DFT results

compound	symmetry	functional	result
MgCoTeO<sub>6</sub>	#163	r²SCAN+U	magnitude of C<sub>Q</sub>(Co) 138 MHz; highest zero-field quadrupole resonance frequency of the Co nuclei 29.6 MHz; electric field gradient V<sub>zz</sub> at Te 5.27 ×10²¹ V/m²; Te quadrupolar asymmetry parameter η<sub>Q</sub> 0.00; electric field gradient V<sub>zz</sub> at O -12.4 ×10²¹ V/m²; O quadrupolar asymmetry parameter η<sub>Q</sub> 0.49
LiAl<sub>2</sub>(OH)<sub>6</sub>Cl	#193	r²SCAN+rVV10	electric field gradient V<sub>zz</sub> at H 4.02 ×10²¹ V/m²; H quadrupolar asymmetry parameter η<sub>Q</sub> 0.05; magnitude of C<sub>Q</sub>(H) 0.278 MHz; highest zero-field quadrupole resonance frequency of the H nuclei 0.212 MHz; electric field gradient V<sub>zz</sub> at Cl -0.61 ×10²¹ V/m²; Cl quadrupolar asymmetry parameter η<sub>Q</sub> 0.00
EuZnSb<sub>2</sub>	#129	r²SCAN+rVV10	magnitude of C<sub>Q</sub>(Zn) 4.46 MHz; highest zero-field quadrupole resonance frequency of the Zn nuclei 1.34 MHz
Sr<sub>7</sub>CaCo<sub>3</sub>Fe<sub>5</sub>O<sub>24</sub>	#8	r²SCAN+U	N(E<sub>F</sub>) 0.11 per eV per atom